At the r2SCAN meta-GGA level, the potassium scandium uranium sulfide K4Sc3US8 [R-3m] shows an electrons per atom (filled shells, K 3p) of 6.0, a band centre from the Fermi level (filled shells, K 3p) of -15.36 eV, an electrons per atom (filled shells, Sc 3d) of 1.6, an electrons per atom (filled shells, U 6d) of 2.2, an electrons per atom (filled shells, U 5f) of 3.1 and a band centre from the Fermi level (filled shells, U 5f) of -0.84 eV. According to r2SCAN meta-GGA, ZrNiZn11 [C2/m] has an electrons per atom (filled shells, Zr 4d) of 3.8, a band centre from the Fermi level (filled shells, Zr 4d) of -1.86 eV, an electrons per atom (filled shells, Ni 3d) of 9.1, a band centre from the Fermi level (filled shells, Ni 3d) of -1.79 eV, an electrons per atom (filled shells, Zn 3d) of 10 and a band centre from the Fermi level (filled shells, Zn 3d) of -7.74 eV. At the r2SCAN meta-GGA level, the strontium magnesium silicide SrMg3Si2 [C2/m] shows an electrons per atom (filled shells, Si 3p) of 4.3 and a band centre from the Fermi level (filled shells, Si 3p) of -1.96 eV. According to r2SCAN meta-GGA, the W-Co-Rh compound WCo2Rh [Amm2] has an electrons per atom (filled shells, W 5d) of 5.0, a band centre from the Fermi level (filled shells, W 5d) of -3.38 eV, an electrons per atom (filled shells, Co 3d) of 7.8, a band centre from the Fermi level (filled shells, Co 3d) of -2.34 eV, an electrons per atom (filled shells, Rh 4d) of 8.2 and a band centre from the Fermi level (filled shells, Rh 4d) of -3.63 eV. According to r2SCAN meta-GGA, the rubidium lead scandium fluoride RbPbScF6 [Imma] has an electrons per atom (filled shells, Rb 4p) of 6.0, a band centre from the valence band top (filled shells, Rb 4p) of -8.16 eV, an electrons per atom (filled shells, Pb 6s) of 1.9, a band centre from the valence band top (filled shells, Pb 6s) of -4.64 eV, an electrons per atom (filled shells, Pb 6p) of 0.6 and a band centre from the valence band top (filled shells, Pb 6p) of -3.33 eV. At the r2SCAN meta-GGA level, YRh2Ga [R-3m] shows an electrons per atom (filled shells, Ga 4p) of 2.1 and a band centre from the Fermi level (filled shells, Ga 4p) of -3.33 eV. According to r2SCAN meta-GGA, Ni2Au2Zn3 [C2/m] has an electrons per atom (filled shells, Ni 3d) of 9.0, a band centre from the Fermi level (filled shells, Ni 3d) of -1.36 eV, an electrons per atom (filled shells, Au 5d) of 9.8, a band centre from the Fermi level (filled shells, Au 5d) of -5.22 eV, an electrons per atom (filled shells, Zn 3d) of 10 and a band centre from the Fermi level (filled shells, Zn 3d) of -7.65 eV. At the r2SCAN meta-GGA level, the lanthanum tin germanide La12SnGe5 [Immm] shows an electrons per atom (filled shells, Sn 5p) of 3.0, a band centre from the Fermi level (filled shells, Sn 5p) of -1.64 eV, an electrons per atom (filled shells, Ge 4s) of 1.3, a band centre from the Fermi level (filled shells, Ge 4s) of -8.14 eV, an electrons per atom (filled shells, Ge 4p) of 2.8 and a band centre from the Fermi level (filled shells, Ge 4p) of -2.09 eV. According to r2SCAN meta-GGA, AgAu2Cd4 [R-3m] has an electrons per atom (filled shells, Ag 4d) of 9.9, a band centre from the Fermi level (filled shells, Ag 4d) of -5.16 eV, an electrons per atom (filled shells, Au 5d) of 9.8, a band centre from the Fermi level (filled shells, Au 5d) of -4.79 eV, an electrons per atom (filled shells, Cd 4d) of 10 and a band centre from the Fermi level (filled shells, Cd 4d) of -9.27 eV. According to r2SCAN meta-GGA, Pd2TeSe2 [P21/m] has an electrons per atom (filled shells, Se 4p) of 4.2 and a band centre from the Fermi level (filled shells, Se 4p) of -3.73 eV. At the r²SCAN+U level, Sc2RhPuO8 [Cmmm] shows an electrons per atom (filled shells, Pu 5f) of 4.7, a band centre from the valence band top (filled shells, Pu 5f) of -2.57 eV, an electrons per atom (filled shells, O 2p) of 4.7 and a band centre from the valence band top (filled shells, O 2p) of -3.36 eV. At the r2SCAN meta-GGA level, Ag3NbI2F6 [C2/m] shows an electrons per atom (filled shells, Ag 4d) of 9.9, a band centre from the valence band top (filled shells, Ag 4d) of -2.38 eV, an electrons per atom (filled shells, Nb 4d) of 2.2, a band centre from the valence band top (filled shells, Nb 4d) of -6.30 eV, an electrons per atom (filled shells, I 5p) of 5.3 and a band centre from the valence band top (filled shells, I 5p) of -2.15 eV. According to r2SCAN meta-GGA, the yttrium titanium iridium oxide YTiIrO6 [C2/c] has an electrons per atom (filled shells, Y 4d) of 1.0, a band centre from the valence band top (filled shells, Y 4d) of -4.15 eV, an electrons per atom (filled shells, Ti 3d) of 1.9, a band centre from the valence band top (filled shells, Ti 3d) of -4.32 eV, an electrons per atom (filled shells, Ir 5d) of 6.3 and a band centre from the valence band top (filled shells, Ir 5d) of -4.47 eV. At the r2SCAN meta-GGA level, the potassium bismuth oxide K5BiO5 [C2/c] shows an electrons per atom (filled shells, K 3p) of 6.0, a band centre from the valence band top (filled shells, K 3p) of -12.44 eV, an electrons per atom (filled shells, Bi 6s) of 1.0, a band centre from the valence band top (filled shells, Bi 6s) of -7.81 eV, an electrons per atom (filled shells, Bi 6p) of 1.2 and a band centre from the valence band top (filled shells, Bi 6p) of -2.80 eV. According to r²SCAN+rVV10, the francium mercury arsenide FrHgAs [P63/mmc] has an electrons per atom (filled shells, Hg 5d) of 9.9, a band centre from the Fermi level (filled shells, Hg 5d) of -7.41 eV, an electrons per atom (filled shells, As 4s) of 1.9, a band centre from the Fermi level (filled shells, As 4s) of -10.46 eV, an electrons per atom (filled shells, As 4p) of 4.4 and a band centre from the Fermi level (filled shells, As 4p) of -2.00 eV. According to r2SCAN meta-GGA, the Ca-Y-Ag compound CaYAg2 [P4/mmm] has an electrons per atom (filled shells, Y 4d) of 2.3, a band centre from the Fermi level (filled shells, Y 4d) of -1.85 eV, an electrons per atom (filled shells, Ag 4d) of 9.8 and a band centre from the Fermi level (filled shells, Ag 4d) of -5.12 eV. According to r2SCAN meta-GGA, SrZnGe2O6 [C2/c] has an electrons per atom (filled shells, Zn 3d) of 9.9, a band centre from the valence band top (filled shells, Zn 3d) of -3.92 eV, an electrons per atom (filled shells, Ge 4s) of 0.5, a band centre from the valence band top (filled shells, Ge 4s) of -7.09 eV, an electrons per atom (filled shells, Ge 4p) of 1.0 and a band centre from the valence band top (filled shells, Ge 4p) of -3.71 eV. At the r²SCAN+rVV10 level, the rubidium barium zinc sulfide Rb2BaZn2S4 [C2/m] shows an electrons per atom (filled shells, Rb 4p) of 6.0, a band centre from the valence band top (filled shells, Rb 4p) of -10.53 eV, an electrons per atom (filled shells, Ba 5p) of 6.0, a band centre from the valence band top (filled shells, Ba 5p) of -11.80 eV, an electrons per atom (filled shells, Zn 3d) of 10 and a band centre from the valence band top (filled shells, Zn 3d) of -6.20 eV. According to r2SCAN meta-GGA, the La-Pt-Ga compound La2PtGa10 [I4/mmm] has an electrons per atom (filled shells, La 5d) of 2.1, a band centre from the Fermi level (filled shells, La 5d) of -2.92 eV, an electrons per atom (filled shells, La 4f) of 0.2, a band centre from the Fermi level (filled shells, La 4f) of -1.45 eV, an electrons per atom (filled shells, Pt 5d) of 8.9 and a band centre from the Fermi level (filled shells, Pt 5d) of -4.25 eV. At the r2SCAN meta-GGA level, the Ca-Mg-Ag-Au compound CaMg2AgAu4 [R-3m] shows an electrons per atom (filled shells, Ag 4d) of 9.9, a band centre from the Fermi level (filled shells, Ag 4d) of -4.79 eV, an electrons per atom (filled shells, Au 5d) of 9.8 and a band centre from the Fermi level (filled shells, Au 5d) of -4.67 eV. According to r²SCAN+U, Bi2FeGaO6 [Cm] has an electrons per atom (filled shells, Ga 4s) of 0.5, a band centre from the valence band top (filled shells, Ga 4s) of -5.88 eV, an electrons per atom (filled shells, Ga 4p) of 0.8, a band centre from the valence band top (filled shells, Ga 4p) of -3.94 eV, an electrons per atom (filled shells, O 2p) of 5.0 and a band centre from the valence band top (filled shells, O 2p) of -2.66 eV. According to r2SCAN meta-GGA, the calcium gallium nitride Ca3Ga2N4 [C2/c] has an electrons per atom (filled shells, Ga 4s) of 0.8, a band centre from the valence band top (filled shells, Ga 4s) of -7.67 eV, an electrons per atom (filled shells, Ga 4p) of 1.0, a band centre from the valence band top (filled shells, Ga 4p) of -2.98 eV, an electrons per atom (filled shells, N 2p) of 4.5 and a band centre from the valence band top (filled shells, N 2p) of -1.94 eV. According to r²SCAN+rVV10, (NH4)3Zr2(SO4)F9·2H2O [C2/m] has an electrons per atom (filled shells, N 2p) of 4.2, a band centre from the valence band top (filled shells, N 2p) of -6.90 eV, an electrons per atom (filled shells, H 1s) of 0.4, a band centre from the valence band top (filled shells, H 1s) of -7.07 eV, an electrons per atom (filled shells, Zr 4d) of 1.5 and a band centre from the valence band top (filled shells, Zr 4d) of -4.62 eV. At the r2SCAN meta-GGA level, the iron germanide Fe13Ge2 [P-1] shows an electrons per atom (filled shells, Fe 3d) of 6.8, a band centre from the Fermi level (filled shells, Fe 3d) of -2.50 eV, an electrons per atom (filled shells, Ge 4s) of 1.5, a band centre from the Fermi level (filled shells, Ge 4s) of -9.84 eV, an electrons per atom (filled shells, Ge 4p) of 3.3 and a band centre from the Fermi level (filled shells, Ge 4p) of -4.53 eV.